DFT results

formula; method; remark; result
a-Te-Si-In (20 at.% Si and 12 at.% In, balance Te); r2SCAN+rVV10; a learned potential made the glass; "average Born effective charge of In 2.70 e; average Born effective charge of Si 1.89 e; average Born effective charge of Te -1.03 e"
amorphous hafnium titanium lanthanum oxide (Hf₀.₇₄Ti₀.₁₄La₀.₁₂O₁.₉₄); r2SCAN+rVV10; a learned potential made the glass; "average Born effective charge of Hf 4.98 e; average Born effective charge of La 4.41 e; average Born effective charge of O -2.52 e; average Born effective charge of Ti 4.68 e"
a-Ge-Se-Si (33 at.% Se and 24 at.% Si, balance Ge); r2SCAN+rVV10; a learned potential made the glass; "average Born effective charge of Ge 0.76 e; average Born effective charge of Se -1.86 e; average Born effective charge of Si 1.19 e"
amorphous La53Hf47 oxide; r2SCAN+rVV10; a learned potential made the glass; "average Born effective charge of Hf 4.75 e; average Born effective charge of La 4.16 e; average Born effective charge of O -2.56 e"
amorphous titanium niobium tantalum oxide (Ti₀.₇₄Nb₀.₂Ta₀.₀₆O₂.₁₃); r2SCAN+rVV10; a learned potential made the glass; "average Born effective charge of Nb 6.34 e; average Born effective charge of O -2.70 e; average Born effective charge of Ta 6.39 e; average Born effective charge of Ti 5.50 e"
amorphous zirconium tantalum hafnium silicon oxide (Zr₀.₄₃Ta₀.₃₇Hf₀.₁₃Si₀.₀₇O₂.₁₈₅); r2SCAN+rVV10; a learned potential made the glass; "average Born effective charge of Hf 5.16 e; average Born effective charge of O -2.47 e; average Born effective charge of Si 3.67 e; average Born effective charge of Ta 5.85 e; average Born effective charge of Zr 5.28 e"
amorphous As5Se68S27; r2SCAN+rVV10; a learned potential made the glass; "average Born effective charge of As 1.58 e; average Born effective charge of S -0.26 e; average Born effective charge of Se 0.00 e"
amorphous Al79La14B7 oxynitride with 10% N; r2SCAN+rVV10; a learned potential made the glass; "average Born effective charge of Al 2.71 e; average Born effective charge of B 2.03 e; average Born effective charge of La 3.93 e; average Born effective charge of N -2.18 e; average Born effective charge of O -1.96 e"